DFT results

tetragonal Al2Ba2O5 (P4/mmm) | DFT (LDA) | theoretical band gap: 1.10 eV
monoclinic SbAlO3 (Cm), on the lattice of SbGaO3 | DFT (r2SCAN) | mean electron mass: 0.45 m_e
FeIr8 (I4/mmm), +1% biaxial strain in the (001) plane | DFT (r2SCAN) | volume: 14.2 Å³/atom
orthorhombic GeH4 (germane) (P212121) | RS-DDH | theoretical smallest direct gap: 8.751 eV | median energy of the optical transitions: 11.36 eV
orthorhombic PbH3BrClF (Pnma), on the lattice of SnH3BrClF | vdW-DF-cx | mean electron mass: 1.94 m_e
triclinic CdAg2SiS3Te (P1) | DFT (PBEsol) | volume: 23.5 Å³/atom
Co6SnTeSe (I4mm), no spin | DFT (r2SCAN) | volume: 13.8 Å³/atom
Sr2CrNbO6 (Fm-3m), spins ferromagnetic | rSCAN | net moment: 0.30 μB/atom
cubic VRbBr6 (F-43m) | hybrid DFT (HSE06) | lattice constant a: 10.57 Å | density: 3.459 g/cm³ | mean distance to the nearest neighbour: 2.585 Å | shortest distance from V to its first shell of neighbours: 2.419 Å | longest distance from V to its first shell of neighbours: 2.419 Å
cubic Ni3CuS4 (P-43m) | DFT (r2SCAN) | bulk modulus: 53 GPa
body-centered cubic sulfur hexafluoride, at 8 GPa | HSE06+D3 | theoretical band gap: 9.61 eV
trigonal Ga2In4Se5S (P3m1), -2.4% uniaxial strain along [1-100] | HSE06+D3 | theoretical band gap: 1.50 eV
monoclinic C16F8I2 (P21/c), at 6 GPa | rVV10 | theoretical smallest direct gap: 1.817 eV
HfMnPtRh (F-43m) | PBEsol+SOC | theoretical band gap: 0.00 eV
monoclinic Hg2Cd2MgSe5 (C2/m) | hybrid DFT (HSE06) (remark: doubtful: it includes the strain energy of another functional's geometry) | energy of formation: -0.53 eV/atom
orthorhombic SrCs2ClI3 (Immm) | PET-OMat-S (machine-learned potential) (remark: without LO-TO splitting) | top optical phonon: 222 cm-1